Relaxed structures from a DFT study of antisite disorder in Nb3Al (Pm-3n); long-range order parameter 0.75, where 1 is ordered and 0 random

They can include metastable forms, forms that only their symmetry keeps from distorting, and reference structures, such as a clean host or a free molecule. Many lattices were held, and may come from another functional. Learned potentials proposed many of the starting structures, and made any amorphous part.

A periodic cell (48 Al and 144 Nb atoms), relaxed in PBEsol with the lattice free:
192
Lattice="-0.001 -10.3386 -10.3193 -0.0065 -10.3425 10.3232 -15.5422 -0.0057 0.0042" pbc="T T T"
Al -10.35 -10.356 -10.286
Nb -14.276 -10.324 -7.762
Nb -6.491 -10.327 -7.754
Al -12.973 -12.914 -7.733
Nb -7.76 -12.915 -7.707
Al -2.58 -12.925 -7.734
Nb -11.647 -10.366 -7.747
Nb -3.89 -10.369 -7.746
Nb -9.055 -10.31 -7.719
Nb -1.289 -10.348 -7.689
Al -2.588 -7.789 -7.74
Nb -0.008 -12.935 -6.453
Nb -15.54 -7.793 -6.495
Nb -10.347 -7.735 -6.467
Nb -10.358 -12.88 -6.426
Nb -5.169 -12.926 -6.418
Nb -5.125 -7.735 -6.437
Nb -13.011 -14.243 -5.185
Al -7.787 -14.203 -5.152
Nb -2.609 -14.211 -5.179
Nb -7.78 -11.538 -5.151
Al -15.49 -10.355 -5.182
Al -10.374 -10.281 -5.18
Al -5.155 -10.321 -5.191
Nb -12.97 -9.043 -5.187
Nb -7.795 -9.016 -5.159
Nb -2.597 -6.493 -5.156
Nb -12.915 -11.613 -5.147
Nb -2.561 -11.6 -5.143
Nb -2.591 -9.023 -5.127
Nb -12.953 -6.485 -5.14
Nb -7.798 -6.471 -5.14
Al -5.184 -5.182 -5.131
Nb -15.501 -12.914 -3.875
Nb -10.377 -12.863 -3.873
Nb -5.209 -12.887 -3.869
Al -15.419 -7.776 -3.89
Nb -5.191 -7.767 -3.847
Nb -10.388 -7.737 -3.832
Al -12.919 -18.091 -2.567
Nb -3.913 -15.572 -2.612
Nb -1.303 -15.577 -2.578
Nb -14.245 -15.479 -2.606
Nb -11.644 -15.532 -2.558
Nb -9.054 -15.513 -2.572
Nb -6.492 -15.506 -2.595
Al -12.938 -12.927 -2.589
Al -7.829 -12.881 -2.601
Nb -2.586 -12.946 -2.618
Nb -14.205 -10.326 -2.551
Nb -11.681 -10.337 -2.608
Nb -9.135 -10.298 -2.611
Al -6.514 -10.31 -2.57
Nb -3.894 -10.331 -2.589
Al -12.948 -7.782 -2.566
Al -7.843 -7.706 -2.563
Al -2.669 -7.749 -2.558
Nb -14.195 -5.195 -2.557
Nb -11.669 -5.196 -2.553
Nb -6.511 -5.172 -2.572
Nb -3.946 -5.18 -2.563
Nb -9.116 -5.125 -2.594
Al -1.282 -10.378 -2.524
Al -1.304 -5.115 -2.527
Al -2.645 -2.579 -2.54
Nb -15.534 -18.123 -1.306
Nb -10.337 -18.075 -1.261
Nb -5.199 -18.132 -1.276
Nb -10.367 -12.956 -1.305
Nb -15.522 -12.933 -1.315
Nb -5.228 -12.863 -1.336
Nb -15.538 -7.732 -1.28
Nb -5.232 -7.738 -1.302
Nb -15.492 -2.583 -1.303
Al -10.327 -2.587 -1.284
Nb -5.231 -2.62 -1.291
Nb -10.408 -7.736 -1.246
Nb -12.922 -19.432 -0.006
Al -7.753 -19.396 0.025
Nb -2.659 -19.419 0.003
Nb -12.936 -16.83 -0.003
Nb -7.794 -16.757 -0.007
Nb -2.561 -16.826 -0.006
Al -15.519 -15.512 -0.02
Al -10.379 -15.518 0.011
Nb -5.189 -15.529 0.007
Nb -12.943 -14.227 -0.011
Nb -7.805 -14.184 -0.038
Nb -2.598 -14.234 -0.013
Nb -13.007 -11.651 0.021
Nb -7.803 -11.597 -0.023
Nb -2.565 -11.613 -0.043
Al -15.515 -10.341 0.005
Nb -10.417 -10.346 0.001
Nb -5.159 -10.276 -0.021
Nb -12.996 -9.087 0.008
Nb -7.798 -9.018 0.003
Nb -2.541 -9.019 -0.024
Al -12.977 -6.453 0.009
Nb -7.798 -6.431 0.036
Nb -2.608 -6.44 -0.033
Al -15.518 -5.16 0.02
Al -5.191 -5.158 0.004
Al -10.347 -5.129 0.034
Nb -7.769 -3.867 0.017
Nb -2.579 -3.886 0.018
Nb -12.944 -3.814 -0.017
Nb -12.958 -1.288 -0.022
Nb -7.798 -1.348 -0.021
Nb -2.645 -1.315 0.005
Al -5.203 -0.069 0.008
Nb -10.394 -18.093 1.285
Nb -5.211 -18.136 1.292
Nb -0.009 -18.081 1.253
Nb -10.409 -12.958 1.297
Nb -15.506 -12.942 1.286
Nb -5.166 -12.913 1.291
Nb -15.526 -7.768 1.257
Nb -10.362 -7.73 1.305
Nb -5.137 -7.694 1.293
Nb -15.533 -2.612 1.259
Nb -10.41 -2.584 1.337
Nb -5.158 -2.594 1.302
Nb -1.283 -10.299 2.544
Al -12.963 -18.106 2.571
Al -7.765 -18.062 2.611
Nb -3.867 -15.562 2.635
Nb -1.265 -15.563 2.574
Nb -14.25 -15.51 2.553
Nb -11.671 -15.536 2.592
Nb -9.067 -15.534 2.56
Nb -6.489 -15.517 2.608
Al -12.966 -12.953 2.593
Nb -7.801 -12.913 2.604
Nb -2.525 -12.938 2.621
Nb -14.254 -10.369 2.576
Nb -11.683 -10.366 2.633
Nb -9.082 -10.299 2.599
Nb -6.456 -10.318 2.579
Nb -3.851 -10.308 2.622
Al -12.957 -7.797 2.624
Al -7.766 -7.756 2.58
Al -2.58 -7.713 2.581
Nb -14.231 -5.175 2.601
Nb -9.084 -5.173 2.608
Nb -6.474 -5.2 2.59
Nb -11.664 -5.146 2.571
Nb -3.876 -5.15 2.574
Nb -1.271 -5.148 2.577
Nb -15.507 -12.935 3.906
Nb -10.422 -12.925 3.868
Nb -5.153 -12.937 3.89
Nb -10.368 -7.804 3.887
Nb -5.187 -7.796 3.879
Nb -0.007 -7.761 3.866
Al -15.502 -15.537 5.116
Al -0.035 -10.347 5.137
Nb -2.603 -9.066 5.144
Al -5.154 -5.208 5.139
Al -10.367 -15.517 5.158
Nb -2.557 -14.257 5.241
Nb -12.929 -14.244 5.17
Nb -7.776 -14.217 5.172
Nb -12.978 -11.655 5.161
Nb -2.599 -11.657 5.229
Nb -7.766 -11.627 5.214
Al -10.361 -10.382 5.184
Al -5.183 -10.352 5.188
Nb -12.919 -9.09 5.225
Nb -7.789 -9.06 5.158
Nb -12.996 -6.498 5.183
Nb -7.748 -6.512 5.16
Nb -2.562 -6.479 5.191
Nb -10.372 -5.206 5.176
Al -0.026 -5.177 5.158
Nb -10.339 -12.941 6.416
Nb -0.033 -7.774 6.442
Nb -5.192 -7.737 6.447
Nb -0.04 -12.981 6.464
Nb -5.189 -12.94 6.463
Nb -10.349 -7.827 6.485
Al -12.921 -12.957 7.699
Al -7.765 -12.947 7.72
Al -14.242 -10.358 7.738
Nb -11.582 -10.385 7.745
Nb -6.509 -10.384 7.741
Nb -1.36 -10.365 7.705
Al -2.614 -7.799 7.743
Al -7.758 -7.744 7.724
Nb -9.057 -10.345 7.77
Nb -3.931 -10.348 7.789
Nb -0.052 -10.346 10.276

A periodic cell (48 Al and 144 Nb atoms), relaxed in PBEsol with the lattice free:
192
Lattice="5.1818 -10.3638 5.1684 15.5298 5.1756 0.0028 0.0046 5.1703 15.4772" pbc="T T T"
Nb 10.349 2.577 1.283
Nb 15.521 2.588 1.288
Nb 11.674 0.001 2.535
Al 2.6 -2.588 2.577
Nb 7.78 -2.61 2.57
Al 1.298 -0.014 2.573
Nb 3.942 -0.007 2.578
Nb 6.477 0.022 2.584
Nb 9.052 0.006 2.581
Nb 14.265 0.037 2.601
Nb 16.849 -0.012 2.552
Nb 7.746 2.618 2.552
Al 12.944 2.594 2.574
Nb 14.175 5.167 2.567
Nb 15.543 -2.594 3.85
Nb 5.16 -2.587 3.86
Nb 10.372 -2.57 3.855
Nb 5.173 2.552 3.903
Nb 10.383 2.581 3.858
Nb 15.522 2.577 3.858
Nb 12.921 -6.469 5.121
Al 15.518 -5.188 5.144
Nb 2.608 -3.891 5.121
Nb 18.116 -3.911 5.137
Al 10.375 0.008 5.134
Nb 12.984 1.288 5.14
Nb 7.779 -9.086 5.193
Nb 7.772 -6.498 5.186
Al 5.184 -5.21 5.199
Al 10.348 -5.114 5.167
Nb 7.759 -3.923 5.164
Nb 12.964 -3.885 5.165
Nb 2.592 -1.311 5.16
Nb 7.769 -1.307 5.166
Nb 12.955 -1.3 5.151
Nb 18.142 -1.315 5.219
Al 5.182 -0.025 5.174
Al 15.552 -0.015 5.168
Nb 2.607 1.265 5.178
Nb 7.769 1.29 5.181
Nb 7.778 3.865 5.163
Nb 12.938 3.854 5.181
Al 15.504 5.148 5.196
Al 10.361 5.167 5.156
Al 10.346 -7.781 6.438
Nb 15.543 -2.602 6.441
Nb 10.366 -2.549 6.446
Nb 5.217 -7.81 6.475
Nb 5.141 -2.625 6.477
Nb 5.128 2.538 6.497
Nb 10.374 2.567 6.458
Nb 15.534 2.56 6.457
Nb 11.634 -5.185 7.73
Nb 14.236 -5.156 7.722
Nb 16.826 -5.213 7.732
Al 2.572 -2.664 7.721
Al 12.961 -2.584 7.71
Al 18.118 -2.631 7.731
Nb 3.85 -0.039 7.73
Nb 9.061 -0.012 7.73
Nb 11.662 -0.013 7.711
Nb 16.848 -0.05 7.732
Al 2.578 2.533 7.747
Al 12.973 2.558 7.737
Nb 9.075 5.192 7.735
Al 7.786 -7.804 7.792
Nb 6.495 -5.254 7.761
Nb 3.882 -5.229 7.779
Nb 9.067 -5.231 7.784
Nb 7.752 -2.636 7.752
Nb 1.302 -0.009 7.776
Nb 6.437 -0.013 7.782
Nb 14.261 0.004 7.781
Nb 7.753 2.603 7.774
Nb 11.674 5.136 7.769
Nb 14.259 5.151 7.775
Nb 5.151 -7.819 9.031
Nb 10.385 -2.667 9.024
Nb 15.528 -2.601 9.03
Nb 10.394 2.599 9.037
Nb 5.159 -2.649 9.052
Nb 5.131 2.562 9.057
Nb 15.558 2.558 9.064
Nb 15.538 7.725 9.076
Nb 7.782 -6.531 10.338
Al 10.36 -5.244 10.345
Nb 12.946 -3.9 10.273
Nb 18.145 -3.918 10.282
Nb 18.144 -1.352 10.327
Al 2.544 -1.317 10.328
Nb 13.002 -1.301 10.273
Al 5.119 0.004 10.303
Nb 10.38 -0.009 10.314
Al 15.584 -0.023 10.336
Nb 12.995 1.322 10.332
Nb 7.761 3.895 10.347
Nb 12.927 3.89 10.31
Al 10.346 5.187 10.325
Al 15.535 5.159 10.341
Al 5.193 -5.234 10.352
Nb 7.779 -3.917 10.357
Nb 7.734 -1.292 10.36
Nb 18.145 1.233 10.359
Nb 2.55 1.294 10.355
Nb 7.745 1.304 10.355
Al 2.615 3.915 10.359
Nb 12.948 6.418 10.371
Nb 5.22 -7.82 11.65
Nb 5.124 -2.621 11.62
Nb 10.353 -2.641 11.612
Nb 15.569 -2.606 11.627
Nb 5.127 2.621 11.601
Nb 10.363 2.635 11.631
Nb 15.556 2.562 11.632
Nb 15.528 7.759 11.602
Nb 3.82 0.019 12.848
Nb 6.488 -5.19 12.934
Nb 9.049 -5.224 12.931
Nb 11.646 -5.162 12.912
Nb 7.721 -2.557 12.928
Nb 12.981 -2.574 12.879
Nb 18.164 -2.603 12.941
Al 6.444 0.036 12.883
Nb 9.088 0.043 12.898
Nb 11.691 0.026 12.914
Nb 14.248 0.041 12.891
Nb 16.857 0.024 12.928
Nb 19.432 0.033 12.911
Al 2.567 2.591 12.918
Al 7.781 2.645 12.901
Al 12.926 2.602 12.902
Al 18.099 2.614 12.906
Nb 3.878 5.179 12.915
Nb 6.453 5.21 12.886
Nb 9.028 5.235 12.906
Nb 11.599 5.177 12.89
Al 14.241 5.173 12.925
Nb 16.859 5.205 12.914
Al 12.909 7.757 12.928
Nb 5.104 -2.587 14.205
Nb 10.349 -2.581 14.181
Nb 15.595 -2.587 14.218
Nb 5.166 2.557 14.162
Nb 10.347 2.571 14.178
Nb 15.545 2.594 14.193
Nb 10.317 7.764 14.156
Nb 15.514 7.757 14.161
Al 5.258 -5.173 15.486
Al 10.388 -5.146 15.487
Nb 12.974 -3.856 15.473
Nb 7.798 -3.831 15.506
Nb 7.799 -1.281 15.492
Nb 12.932 -1.284 15.489
Al 18.115 -1.292 15.506
Nb 5.182 -0.013 15.468
Al 10.383 -0.006 15.476
Al 15.473 0.022 15.485
Nb 2.569 1.299 15.481
Nb 7.832 1.288 15.456
Nb 12.906 1.315 15.475
Al 18.134 1.285 15.499
Nb 2.602 3.882 15.465
Nb 7.758 3.883 15.465
Nb 12.983 3.896 15.463
Nb 18.106 3.928 15.487
Al 5.185 5.116 15.467
Al 10.349 5.168 15.459
Al 15.55 5.194 15.497
Nb 7.755 6.482 15.457
Nb 12.941 6.456 15.493
Nb 12.917 9.045 15.458
Nb 10.355 -2.581 16.719
Nb 15.564 2.609 16.741
Nb 5.185 -2.628 16.766
Nb 15.543 -2.597 16.775
Nb 5.156 2.574 16.761
Nb 10.418 2.564 16.767
Al 12.947 -2.576 18.015
Nb 9.089 -0.065 18.036
Nb 14.229 -0.02 18.044
Nb 19.415 -0.01 18.028
Al 12.988 2.591 18.05
Nb 6.47 -5.164 18.084
Al 7.76 -2.611 18.056
Nb 6.484 -0.057 18.091
Nb 3.889 0.008 18.115
Nb 11.648 0.024 18.065
Nb 16.827 0.009 18.073
Al 18.141 2.609 18.085
Nb 5.189 -2.619 19.357
Al 10.347 -2.634 19.351
Al 20.676 -0.029 20.61

A periodic cell (48 Al and 144 Nb atoms), relaxed in PBEsol with the lattice free:
192
Lattice="0.0118 -10.3096 -10.3432 -0.0073 -10.3145 10.3482 -15.5424 -5.1527 0.0155" pbc="T T T"
Nb 0.005 -10.303 -10.321
Nb -10.384 -12.881 -9.029
Nb -5.224 -12.902 -9.049
Nb -11.641 -15.459 -7.764
Nb -6.476 -10.35 -7.751
Nb -3.885 -10.28 -7.775
Nb -14.247 -15.482 -7.69
Nb -9.049 -15.483 -7.715
Al -12.956 -12.911 -7.738
Al -7.796 -12.898 -7.741
Nb -2.603 -12.894 -7.732
Nb -1.294 -10.292 -7.673
Nb -5.206 -12.883 -6.455
Nb 0.001 -7.775 -6.455
Nb -15.521 -18.046 -6.414
Nb -10.339 -12.903 -6.444
Nb -12.94 -19.393 -5.158
Nb -12.913 -16.788 -5.178
Nb -7.733 -16.79 -5.164
Al -10.332 -15.468 -5.163
Al -5.182 -15.461 -5.214
Al -0.03 -15.481 -5.159
Nb -7.755 -14.176 -5.167
Nb -12.95 -11.609 -5.174
Nb -7.742 -11.59 -5.152
Al -10.355 -10.317 -5.168
Al -5.163 -10.309 -5.213
Nb -7.751 -9.032 -5.157
Nb -2.6 -6.459 -5.163
Al 0.003 -5.171 -5.159
Al -15.515 -15.477 -5.109
Nb -12.948 -14.189 -5.145
Nb -2.596 -14.199 -5.125
Nb -2.565 -11.598 -5.104
Nb -2.579 -9.04 -5.149
Al -5.212 -18.026 -3.886
Nb -10.379 -12.877 -3.852
Nb -5.167 -12.918 -3.898
Nb -5.157 -7.695 -3.9
Nb -10.316 -18.031 -3.848
Nb -15.5 -12.909 -3.831
Nb -0.019 -12.901 -3.85
Nb -10.348 -7.76 -3.842
Al -14.242 -20.656 -2.581
Nb -11.595 -20.644 -2.572
Nb -9.041 -20.615 -2.555
Nb -12.922 -18.083 -2.594
Nb -2.651 -18.031 -2.572
Nb -14.19 -15.486 -2.574
Nb -9.029 -15.502 -2.569
Nb -3.901 -15.462 -2.609
Nb -1.338 -15.494 -2.555
Nb -11.632 -15.435 -2.587
Nb -6.472 -15.444 -2.57
Al -12.958 -12.921 -2.605
Al -7.815 -12.906 -2.594
Al -2.583 -12.906 -2.576
Nb -14.241 -10.3 -2.56
Nb -11.671 -10.349 -2.581
Nb -9.119 -10.285 -2.584
Al -6.473 -10.309 -2.572
Al -3.885 -10.296 -2.596
Nb -1.233 -10.333 -2.556
Al -7.775 -7.708 -2.587
Al -2.531 -7.715 -2.597
Nb -3.876 -5.183 -2.592
Nb -6.469 -5.148 -2.602
Nb -1.3 -5.105 -2.606
Al -7.763 -18.045 -2.531
Nb -12.968 -7.685 -2.532
Nb -15.526 -23.19 -1.257
Nb -10.325 -18.067 -1.275
Nb -15.519 -12.908 -1.292
Nb -10.382 -12.915 -1.297
Nb -5.195 -12.88 -1.3
Nb -0.017 -12.913 -1.311
Nb -10.343 -7.688 -1.277
Nb -5.171 -7.743 -1.299
Nb -0.059 -2.559 -1.294
Nb -5.212 -18.037 -1.233
Nb -12.897 -24.475 0.014
Nb -12.939 -21.919 0.041
Nb -7.763 -21.918 0.017
Al -10.339 -20.622 0.029
Al -5.2 -20.624 0.015
Nb -12.942 -19.361 -0.008
Nb -7.746 -19.309 0.04
Nb -2.624 -19.327 0.044
Nb -12.921 -16.797 0.032
Al -15.465 -15.478 -0.002
Al -10.342 -15.487 0.002
Al -5.188 -15.461 0.013
Al -0.035 -15.452 0.047
Nb -12.916 -14.229 -0.009
Nb -7.77 -14.152 -0.023
Nb -2.613 -14.161 -0.037
Al -12.989 -11.608 -0.005
Nb -7.81 -11.565 -0.034
Nb -2.512 -11.578 0.001
Nb -10.43 -10.289 0.002
Nb -5.15 -10.314 -0.011
Nb -7.762 -9.025 -0.019
Nb -2.478 -9.028 -0.023
Nb -2.608 -6.464 -0.024
Nb -12.91 -6.407 0.035
Nb -7.743 -6.45 0
Al -5.168 -5.15 -0.014
Al -0.031 -5.154 -0.028
Al -10.314 -5.127 0.023
Nb -7.733 -3.859 0.017
Nb -2.578 -3.865 -0.02
Nb -2.626 -1.285 -0.04
Nb -7.775 -16.755 0.051
Nb -2.59 -16.747 0.054
Nb -12.996 -8.975 0.071
Nb -10.378 -12.916 1.236
Nb -10.322 -18.03 1.342
Nb -5.154 -18.045 1.33
Nb -0.023 -18.018 1.293
Nb -15.533 -12.906 1.252
Nb -5.207 -12.852 1.28
Nb 0.001 -12.872 1.304
Nb -15.523 -7.781 1.32
Nb -5.181 -7.754 1.259
Nb -10.371 -7.691 1.319
Al -12.957 -12.895 2.536
Al -7.8 -12.866 2.535
Nb -1.229 -10.278 2.546
Al -2.57 -7.735 2.51
Nb -1.277 -5.171 2.55
Nb -11.652 -20.67 2.594
Nb -14.239 -20.64 2.624
Nb -9.05 -20.585 2.631
Nb -12.928 -18.053 2.647
Al -7.739 -18.022 2.625
Al -2.585 -18.043 2.633
Nb -9.075 -15.456 2.597
Nb -3.878 -15.473 2.592
Nb -1.306 -15.49 2.62
Nb -14.21 -15.44 2.577
Nb -11.666 -15.416 2.597
Nb -6.502 -15.412 2.581
Nb -2.612 -12.872 2.601
Nb -11.679 -10.355 2.608
Nb -14.265 -10.32 2.587
Nb -9.117 -10.312 2.588
Nb -6.537 -10.289 2.595
Al -3.894 -10.281 2.578
Al -12.942 -7.737 2.614
Al -7.779 -7.738 2.589
Nb -6.461 -5.171 2.56
Nb -3.871 -5.21 2.582
Nb -5.184 -7.746 3.81
Nb -15.541 -18.035 3.914
Nb -10.332 -18.036 3.916
Nb -5.185 -18.041 3.898
Al -10.349 -12.874 3.88
Nb -5.25 -12.889 3.866
Nb -10.366 -7.776 3.907
Al -0.022 -7.732 3.883
Al -5.223 -10.32 5.146
Nb -2.582 -8.996 5.123
Nb -2.589 -6.477 5.135
Nb -12.954 -19.328 5.237
Nb -7.759 -16.759 5.205
Al -10.345 -15.483 5.225
Al -5.184 -15.461 5.168
Nb -2.578 -14.154 5.194
Nb -12.946 -14.149 5.202
Nb -7.758 -14.149 5.175
Nb -12.952 -11.64 5.213
Nb -7.783 -11.599 5.174
Nb -2.621 -11.561 5.166
Al -10.359 -10.295 5.233
Al -0.031 -10.301 5.173
Nb -7.778 -9.039 5.176
Nb -12.964 -16.714 5.273
Nb -5.222 -12.892 6.439
Nb -15.543 -12.882 6.537
Nb -10.361 -12.881 6.527
Nb -0.061 -12.894 6.474
Al -2.648 -12.886 7.743
Nb -3.929 -10.276 7.735
Nb -1.369 -10.301 7.744
Nb -9.054 -15.457 7.781
Al -14.263 -15.391 7.777
Nb -11.603 -15.433 7.77
Al -12.883 -12.883 7.8
Al -7.77 -12.884 7.768
Nb -6.492 -10.31 7.792
Nb -5.188 -12.879 9.03
Nb -10.324 -12.891 9.061
